## HfGa (#63)
r2SCAN meta-GGA results
average interband ε₂ between 800 and 2500 nm: 22

## K2PuI4Cl2 (C2/m)
r2SCAN+U results
convex hull distance ΔE<sub>hull</sub>: 76 meV per atom
calculated density: 4.14 g/cm^3

## Zr2SiSb3 (P-4m2), 121Sb Mössbauer spectrum
r2SCAN meta-GGA results
mean isomer shift δ with respect to InSb: 0.63 mm/s

## Ca<sub>2</sub>RhPd<sub>3</sub>Sb<sub>4</sub> (#115)
r2SCAN meta-GGA results
avg. Bader charge (Ca): 1.47 e
avg. Bader charge (Rh): -0.69 e
avg. Bader charge (Pd): -0.73 e
avg. Bader charge (Sb): -0.02 e

## HfRh<sub>4</sub>Si<sub>2</sub> (#62)
r2SCAN meta-GGA results
DOS at the Fermi level (SOC included): 0.43 per eV per atom
binding energy per atom relative to free atoms (SOC included): 6.18 eV/atom

## Zr2TcIr (Fm-3m)
r2SCAN meta-GGA results
Zr 4d contribution to N(E<sub>F</sub>) in states per eV per Zr atom: 0.20
Tc 4d contribution to N(E<sub>F</sub>) in states per eV per Tc atom: 0.21
Ir 5d contribution to N(E<sub>F</sub>) in states per eV per Ir atom: 0.12

## C15 ZrNi<sub>2</sub>
r2SCAN meta-GGA results
absorption cross section per unit volume of a small sphere in water from 400 to 700 nm: 13 μm²/μm³
absorption cross section per unit volume of a small sphere in water from 700 to 1350 nm: 2.7 μm²/μm³

## BaAuGa<sub>2</sub>Ge (#119)
r2SCAN meta-GGA results
imaginary dielectric function ε<sub>2</sub> (interband only) at 3 eV: 14
imaginary dielectric function ε<sub>2</sub> (interband only) at 5 eV: 6.9

## V<sub>2</sub>MoSiO<sub>6</sub> (#1)
r2SCAN+U results
number of 2p electrons per oxygen atom in filled states: 5.0
centre of gravity of the occupied O 2p states with respect to the top of the valence band: -5.53 eV

## LaRh<sub>2</sub>GeP (#129)
r2SCAN meta-GGA results
density of states at the Fermi energy: 0.56 per eV per atom

## RbTh<sub>2</sub>Se<sub>6</sub> (#71)
r2SCAN+rVV10 results
Th 6d contribution to N(E<sub>F</sub>) in states per eV per Th atom: 0.009
Th 5f contribution to N(E<sub>F</sub>) in states per eV per Th atom: 0.022
Se 4p contribution to N(E<sub>F</sub>) in states per eV per Se atom: 0.10

## Ti2FeIr (P4/mmm)
r2SCAN meta-GGA results
calculated band-gap energy (incl. SOC): 0.00 eV

## AcCoOsO<sub>6</sub> (#149)
r2SCAN+U results
ΔE<sub>f</sub>: -1.97 eV/atom

## Tl2CuCl2F2 (Cmce)
r2SCAN+rVV10 shifted to the HSE06 gap results
calculated energy difference ΔE (absorption onset minus band gap): 0.10 eV
direct absorption onset at α = 10 μm⁻¹: 3.13 eV
direct-transition absorption coefficient α(589 nm): 0.00 per μm
η<sub>max</sub> of an ideal 0.5 μm thick solar cell (direct transitions only): 8.9 %

## MoMnRhSi (#216)
r2SCAN meta-GGA results
magnetization: 0.45 T
degree of spin polarisation at the Fermi energy: 76 %

## RbPb<sub>3</sub>Cl<sub>7</sub> (#12)
r2SCAN+rVV10 shifted to the HSE06 gap results
long-wavelength refractive index: 2.02
high-frequency relative permittivity: 4.08
real part of the complex refractive index at 589 nm: 2.09
static electronic birefringence: 0.085
refractive-index anisotropy at 589 nm: 0.102
ν<sub>d</sub>: 20